First-principles data

We ran r2SCAN on monoclinic Sr3Zn2Ga (C2/c) and found that its crystal density is 4.12 g/cm^3, its energy above the convex hull of competing phases is 13 meV atom⁻¹, its cohesion energy is 2.15 eV per atom and its density of states at the Fermi level is 0.64 per eV per atom.